First-principles data

| Formula | Symmetry | System | Theory | Total energy per atom referenced to zero strain [meV per atom] | Mean in-plane stress (negative in compression) [GPa] |
|---|---|---|---|---|---|
| LaSiGeTaO₈ | I4̄m2, tetragonal | under biaxial strain of -1.5% in the (100) plane | PET-OMAD-S (machine-learned potential) | 7.875 | -7.127 |